crystal	space group	functional	result
CeOs4P12	Im-3, no. 204	r2SCAN	number of electrons in occupied 5d states per Ce atom 2.2; Ce 5d-band center vs. VBM (occupied states) -4.33 eV; number of electrons in occupied 4f states per Ce atom 1.2; Ce 4f-band center vs. VBM (occupied states) -0.95 eV; number of electrons in occupied 5d states per Os atom 7.1; Os 5d-band center vs. VBM (occupied states) -2.75 eV
C8H13NO6	P2_1, no. 4	r2SCAN+rVV10	number of electrons in occupied 2p states per C atom 2.7; C 2p-band center vs. VBM (occupied states) -5.03 eV; number of electrons in occupied 1s states per H atom 0.6; H 1s-band center vs. VBM (occupied states) -5.15 eV; number of electrons in occupied 2p states per O atom 4.5; O 2p-band center vs. VBM (occupied states) -3.59 eV
C8H9NO2	P2_1/c, no. 14	r2SCAN+rVV10	number of electrons in occupied 2p states per N atom 3.2; N 2p-band center vs. VBM (occupied states) -4.91 eV
NaBiSi2O6	C2/c, no. 15	r2SCAN	number of electrons in occupied 2p states per O atom 5.1; O 2p-band center vs. VBM (occupied states) -2.84 eV
Y6AgIn3	P2_1/m, no. 11	r2SCAN	number of electrons in occupied 5p states per In atom 2.4; band center ε_5p − EF of occupied In states -1.87 eV
CaLaRhCu	Amm2, no. 38	r2SCAN	number of electrons in occupied 5d states per La atom 2.3; band center ε_5d − EF of occupied La states -2.19 eV; number of electrons in occupied 4f states per La atom 0.2; band center ε_4f − EF of occupied La states -1.80 eV; number of electrons in occupied 4d states per Rh atom 8.6; band center ε_4d − EF of occupied Rh states -2.23 eV
Sr2NiSn3	Fmmm	r2SCAN	number of electrons in occupied 3d states per Ni atom 9.0; band center ε_3d − EF of occupied Ni states -1.33 eV; number of electrons in occupied 5s states per Sn atom 1.5; band center ε_5s − EF of occupied Sn states -7.43 eV; number of electrons in occupied 5p states per Sn atom 3.3; band center ε_5p − EF of occupied Sn states -2.22 eV
K2Cr(CO3)(PO4)	P21/m	r2SCAN+U	number of electrons in occupied 3p states per K atom 6.0; K 3p-band center vs. VBM (occupied states) -11.71 eV; number of electrons in occupied 3d states per Cr atom 4.1; Cr 3d-band center vs. VBM (occupied states) -1.92 eV; number of electrons in occupied 2p states per C atom 1.4; C 2p-band center vs. VBM (occupied states) -6.01 eV
Rb2Sn2O3	R-3m, no. 166	r2SCAN	number of electrons in occupied 4p states per Rb atom 6.0; Rb 4p-band center vs. VBM (occupied states) -11.47 eV; number of electrons in occupied 5s states per Sn atom 1.3; Sn 5s-band center vs. VBM (occupied states) -5.37 eV; number of electrons in occupied 5p states per Sn atom 1.4; Sn 5p-band center vs. VBM (occupied states) -3.48 eV
C2H11N9O8	Cc, no. 9	r2SCAN+rVV10	number of electrons in occupied 2p states per N atom 3.2; N 2p-band center vs. VBM (occupied states) -5.61 eV
ScZr2SnC	P4/mmm	r2SCAN	number of electrons in occupied 5p states per Sn atom 3.1; band center ε_5p − EF of occupied Sn states -3.21 eV; number of electrons in occupied 2p states per C atom 3.3; band center ε_2p − EF of occupied C states -3.56 eV
SrLaAgS3	P2_1/m, no. 11	r2SCAN+rVV10	number of electrons in occupied 4d states per Ag atom 9.8; Ag 4d-band center vs. VBM (occupied states) -3.71 eV; number of electrons in occupied 5d states per La atom 1.8; number of electrons in occupied 4f states per La atom 0.2; La 4f-band center vs. VBM (occupied states) -1.63 eV; number of electrons in occupied 3p states per S atom 5.0